Calculations on cubic ordered AlSb0.75P0.25 (space group P-43m) with PBEsol yield a polycrystalline longitudinal elastic wave velocity v_l of 5.131 km s⁻¹, a v_t (polycrystal) of 2.858 km s⁻¹ and a Debye temperature from elastic wave velocities of 316.5 K. With PBEsol, we obtain for Rb2TeBr2Cl2I2 (space group C2/m) a polycrystalline longitudinal elastic wave velocity v_l of 2.040 km s⁻¹, a v_t (polycrystal) of 1.088 km s⁻¹ and a Debye temperature from elastic wave velocities of 109.9 K. Calculations on monoclinic Hf6Ni2CO (space group C2/m) with PBEsol yield a polycrystalline longitudinal elastic wave velocity v_l of 4.773 km s⁻¹, a v_t (polycrystal) of 2.660 km s⁻¹ and a Debye temperature from elastic wave velocities of 354.5 K. With PBEsol, we obtain for Y2Cu3AlGa (space group Cm) a polycrystalline longitudinal elastic wave velocity v_l of 4.829 km s⁻¹, a v_t (polycrystal) of 2.563 km s⁻¹ and a Debye temperature from elastic wave velocities of 328.3 K. Calculations on orthorhombic W2AlGe3 (space group Amm2) with PBEsol yield a polycrystalline longitudinal elastic wave velocity v_l of 5.740 km s⁻¹, a v_t (polycrystal) of 3.501 km s⁻¹ and a Debye temperature from elastic wave velocities of 468.1 K. Calculations on cubic LaIrGe (space group P213) with PET-MAD-S 1.6 (machine-learned potential) yield a polycrystalline longitudinal elastic wave velocity v_l of 3.457 km s⁻¹, a v_t (polycrystal) of 1.327 km s⁻¹ and a Debye temperature from elastic wave velocities of 157.6 K. With PBEsol, we obtain for monoclinic Ir4CuAuZn6 (space group C2/m) (remark: doubtful: it relaxed to a cell whose proportions differ from the given one's by over 8%) a polycrystalline longitudinal elastic wave velocity v_l of 4.567 km s⁻¹, a v_t (polycrystal) of 2.297 km s⁻¹ and a Debye temperature from elastic wave velocities of 321.9 K. With r2SCAN+rVV10, we obtain for W2Sn2Te5S3 (space group P1) a polycrystalline longitudinal elastic wave velocity v_l of 2.421 km s⁻¹, a v_t (polycrystal) of 1.263 km s⁻¹ and a Debye temperature from elastic wave velocities of 140.9 K. Calculations on monoclinic ZnCoTe2O6 (space group P21/c) with PBEsol yield a polycrystalline longitudinal elastic wave velocity v_l of 5.164 km s⁻¹, a v_t (polycrystal) of 2.759 km s⁻¹ and a Debye temperature from elastic wave velocities of 404.3 K. With PBEsol, we obtain for monoclinic BaVAs2O8 (space group C2/m) a polycrystalline longitudinal elastic wave velocity v_l of 4.943 km s⁻¹, a v_t (polycrystal) of 2.946 km s⁻¹ and a Debye temperature from elastic wave velocities of 400.4 K. With PBEsol, we obtain for MgYScPd3 (space group I4/mmm) a polycrystalline longitudinal elastic wave velocity v_l of 4.537 km s⁻¹, a v_t (polycrystal) of 2.132 km s⁻¹ and a Debye temperature from elastic wave velocities of 272.5 K. With PBEsol, we obtain for monoclinic ordered CuAl0.5Ga0.5SeTe (space group C2) a polycrystalline longitudinal elastic wave velocity v_l of 4.268 km s⁻¹, a v_t (polycrystal) of 2.227 km s⁻¹ and a Debye temperature from elastic wave velocities of 256.7 K.